First-principles data

Formula & Case & Theory & Remark & Result \\
\hline
excess Ti atom in non-crystalline Ru50Zr50 & inserted into the largest voids, then relaxed, average over sites & DFT-r2SCAN & not checked against measurements; a learned potential made the glass; some hops end in hardly any well & saddle-point solution energy of the lowest-barrier hop vs. bulk Ti 1.05 eV \\
excess Cu atom in non-crystalline TaC & inserted into the largest voids, then relaxed, average over sites & DFT-r2SCAN & this method missed its lab check; a learned potential made the glass; other atoms move most in some hops; an estimate, as the glass settled further at some sites; the glass settled further at some sites; single hops understate the barrier to diffusion & saddle-point solution energy of the lowest-barrier hop vs. bulk Cu 1.28 eV \\
excess Ta atom in non-crystalline TaN & inserted into the largest voids, then relaxed, average over sites & RPBE on r2SCAN geometries & the same calculation in r2SCAN missed its lab check; a learned potential made the glass; other atoms move most in some hops; an estimate, as the glass settled further at some sites; single hops understate the barrier to diffusion & saddle-point solution energy of the lowest-barrier hop vs. bulk Ta 2.33 eV \\
an extra Sb atom in amorphous Ta50Si20N30 & relaxed from the largest voids, mean over sites & DFT-r2SCAN & this method missed its lab check; a learned potential made the glass; an estimate, as the glass settled further at some sites; other atoms move most in some hops; single hops understate the barrier to diffusion & saddle-point solution energy of the lowest-barrier hop vs. bulk Sb 3.76 eV \\
excess Pt atom in non-crystalline Ru46W28N26 & inserted into the largest voids, then relaxed, average over sites & PBEsol on r2SCAN geometries & the same calculation in r2SCAN missed its lab check; a learned potential made the glass; an estimate, as the glass settled further at some sites; single hops understate the barrier to diffusion & saddle-point solution energy of the lowest-barrier hop vs. bulk Pt 1.58 eV \\
excess Zr atom in non-crystalline Cu50Ta50 & inserted into the largest voids, then relaxed, average over sites & DFT-r2SCAN & not checked against measurements; a learned potential made the glass; other atoms move most in some hops & saddle-point solution energy of the lowest-barrier hop vs. bulk Zr 1.93 eV \\
excess P atom in non-crystalline Ru72B28 & inserted into the largest voids, then relaxed, average over sites & PBEsol on r2SCAN geometries & not checked against measurements; a learned potential made the glass; some hops end in hardly any well & saddle-point solution energy of the lowest-barrier hop vs. bulk P 0.57 eV \\
excess Ta atom in non-crystalline Ir45Ta55 & inserted into the largest voids, then relaxed, average over sites & DFT-r2SCAN & not checked against measurements; a learned potential made the glass; other atoms move most in some hops & saddle-point solution energy of the lowest-barrier hop vs. bulk Ta 2.14 eV \\
excess Ga atom in non-crystalline Ti37Al27C36 & inserted into the largest voids, then relaxed, average over sites & PBEsol on r2SCAN geometries & the same calculation in r2SCAN missed its lab check; a learned potential made the glass; an estimate, as the glass settled further at some sites; some hops don't start from their lowest state; single hops understate the barrier to diffusion & saddle-point solution energy of the lowest-barrier hop vs. bulk Ga 1.35 eV \\
excess Ga atom in non-crystalline Cu50Zr50 & inserted into the largest voids, then relaxed, average over sites & DFT-r2SCAN & not checked against measurements; a learned potential made the glass; other atoms move most in some hops & saddle-point solution energy of the lowest-barrier hop vs. bulk Ga 0.12 eV \\
an extra Ag atom in amorphous TaB2 & relaxed from the largest voids, mean over sites & RPBE on r2SCAN geometries & the same calculation in r2SCAN missed its lab check; a learned potential made the glass; other atoms move most in some hops; an estimate, as the glass settled further at some sites; single hops understate the barrier to diffusion & saddle-point solution energy of the lowest-barrier hop vs. bulk Ag 4.99 eV \\
excess Ni atom in non-crystalline Ni55W45 & inserted into the largest voids, then relaxed, average over sites & PBEsol on r2SCAN geometries & not checked against measurements; a learned potential made the glass; a lower path may be missing & saddle-point solution energy of the lowest-barrier hop vs. bulk Ni 1.79 eV \\
excess Sn atom in non-crystalline Ni55W45 & inserted into the largest voids, then relaxed, average over sites & PBEsol on r2SCAN geometries & not checked against measurements; a learned potential made the glass; other atoms move most in some hops & saddle-point solution energy of the lowest-barrier hop vs. bulk Sn 2.59 eV \\
excess Ga atom in non-crystalline Ni55W45 & inserted into the largest voids, then relaxed, average over sites & PBEsol on r2SCAN geometries & not checked against measurements; a learned potential made the glass; other atoms move most in some hops & saddle-point solution energy of the lowest-barrier hop vs. bulk Ga 1.88 eV \\
excess Zr atom in non-crystalline TiN & inserted into the largest voids, then relaxed, average over sites & PBEsol on r2SCAN geometries & the same calculation in r2SCAN missed its lab check; a learned potential made the glass; an estimate, as the glass settled further at some sites; single hops understate the barrier to diffusion & saddle-point solution energy of the lowest-barrier hop vs. bulk Zr 0.21 eV \\
excess V atom in non-crystalline Ru70Ta30 & inserted into the largest voids, then relaxed, average over sites & PBEsol on r2SCAN geometries & not checked against measurements; a learned potential made the glass; some hops end in hardly any well & saddle-point solution energy of the lowest-barrier hop vs. bulk V 1.19 eV \\